{"compound": "B8 C3 Sc2 Ti5", "space_group": "P-3m1, #164", "method": "r2SCAN+rVV10", "mass density [g cm⁻³]": 4.38, "formation energy ΔEcp relative to the most competing phases [meV per atom]": 3, "atomisation energy per atom [eV/atom]": 6.94, "density of states at the Fermi energy [per eV per atom]": 0.20}
{"compound": "Ge4 Rh6 Y1", "space_group": "P-6m2, #187", "method": "r2SCAN", "mass density [g cm⁻³]": 9.80, "formation energy ΔEcp relative to the most competing phases [meV per atom]": -37, "atomisation energy per atom [eV/atom]": 5.53, "density of states at the Fermi energy [per eV per atom]": 0.35}
{"compound": "Ba3Cd2Sb2F4", "space_group": "I4/mmm", "method": "r2SCAN+rVV10", "mass density [g cm⁻³]": 6.04, "formation energy ΔEcp relative to the most competing phases [meV per atom]": 10, "atomisation energy per atom [eV/atom]": 4.31}
{"compound": "C1 Ga1 Ti3", "space_group": "Cmcm, #63", "method": "r2SCAN", "mass density [g cm⁻³]": 5.33, "formation energy ΔEcp relative to the most competing phases [meV per atom]": -41, "atomisation energy per atom [eV/atom]": 5.66, "density of states at the Fermi energy [per eV per atom]": 0.63}